Formula & Symmetry & Case & Functional & Remark & Result \\
\hline
TiNi3 & No. 194 & - & r2SCAN meta-GGA & - & density 8.17 g/cc; energy relative to competing phases 6 meV per atom; energy of cohesion 5.12 eV atom⁻¹; D(EF) 0.21 per eV per atom \\
Fe3PtC & No. 221 & - & r2SCAN meta-GGA & - & density 10.78 g/cc; energy relative to competing phases 189 meV per atom; energy of cohesion 5.44 eV atom⁻¹; D(EF) 0.63 per eV per atom \\
Ni5Pt3 & P3m1 & - & GGA-PBEsol & - & formation enthalpy -0.03 eV atom⁻¹ \\
RuOs & No. 51 & - & GGA-PBEsol & - & formation enthalpy -0.01 eV atom⁻¹ \\
ThNiH3 & Cmcm & - & r2SCAN meta-GGA & - & average volume per atom 10.4 Å3/atom \\
Li2RhZn & F-43m & - & r2SCAN meta-GGA & - & density 5.77 g/cc; energy relative to competing phases 9 meV per atom; energy of cohesion 2.81 eV atom⁻¹; D(EF) 0.23 per eV per atom \\
NdCuCl4 & No. 88 & (121) surface & r²SCAN+rVV10 & - & specific surface energy 0.36 J/m² \\
TiFeSi2 & Pbam & no spin & r2SCAN meta-GGA & - & density 5.25 g/cc; energy of cohesion 5.22 eV atom⁻¹; D(EF) 0.62 per eV per atom \\
Pt2W3O12 & No. 35 & - & r2SCAN meta-GGA & - & maximum magnetic moment on an individual atom 0.96 μB; magnetic polarization J 0.00 T; energetic preference for ferromagnetism over the lowest-lying alternative ordering -12 meV per magnetic atom \\
La3InGa2N6 & No. 9 & - & r²SCAN+rVV10 & - & net magnetization 0.00 μ_B/atom \\
GeSiO4 & No. 152 & - & HSE06 hybrid DFT & - & computed lowest direct bandgap 6.61 eV; computed Eg (with SOC) 6.51 eV \\
Dy3(SeO3)4F & No. 186 & (10-10) surface & r2SCAN meta-GGA & - & specific surface energy 0.49 J/m² \\
CuNi12O6(OH)10F4 & No. 12 & - & r²SCAN+U & - & formation enthalpy -1.31 eV atom⁻¹ \\
LuAg4Sc3S8 & No. 160 & - & HSE06 hybrid DFT & - & computed Eg (with SOC) 2.24 eV \\
Hf5Ru8In5 & Cmmm & (100) surface & r2SCAN meta-GGA & on (100), next to In & DFT-r2SCAN reaction barrier for H2 dissociation starting from the free molecule and clean surface 1.13 eV; r2SCAN TS energy for H2 dissociation relative to the gas-phase molecule and clean surface 1.13 eV; EFS(H2 dissociation, adjacent fragments, r²SCAN) 0.52 eV \\
TlYSe2 & No. 166 & - & r2SCAN meta-GGA & - & formation enthalpy -1.62 eV atom⁻¹ \\
CsTi30Ga9C18O6 & No. 189 & - & r2SCAN meta-GGA & - & formation enthalpy -1.24 eV atom⁻¹ \\
Ba4Pm2Cu5TaO14 & No. 127 & (101) surface & r2SCAN meta-GGA & - & work function Φ 4.22 eV \\
K14Ni8Sn9O32 & No. 1 & - & r²SCAN+U & - & formation enthalpy -1.68 eV atom⁻¹ \\
V7S8 & No. 2 & - & r2SCAN meta-GGA & - & formation enthalpy -1.26 eV atom⁻¹ \\
Mg5Ni2O8 & Immm & - & r²SCAN+U & - & computed lowest direct bandgap 1.30 eV \\
YBiW2O9 & C2/c & - & r2SCAN meta-GGA & - & average volume per atom 15.7 Å3/atom \\
Ti3Au3C2 & No. 194 & - & r2SCAN meta-GGA & - & density 11.25 g/cc; energy relative to competing phases -13 meV per atom; energy of cohesion 5.61 eV atom⁻¹; D(EF) 0.34 per eV per atom \\
SrThSb & No. 139 & - & r²SCAN+rVV10 & - & B0 50 GPa \\